Computed values

Calculations on gaseous [InI]2 with PBE0-D3(BJ) yield a distance from the central In to the ligand I atom of 3.053 Å, an intrinsic atomic orbital charge on the central In of 0.26 e, a net Bader charge on the In center of 0.61 e and an interatomic distance between the two central atoms of 4.316 Å. With ωB97X-D3(BJ), we obtain for the gas-phase reaction InCl<sub>3</sub> + HI → InCl<sub>2</sub>I + HCl a new In–I bond length in the first product of 2.58 Å, a BO_Mayer(In–I) of the new bond in product 1 of 1.14, a Hirshfeld atomic charge of indium in product 1 of 0.58 e, a H-Cl bond length in the second product (bond formed by the reaction) of 1.28 Å and a Mayer bond order (MBO) of the newly formed H–Cl bond in the second product of 0.99.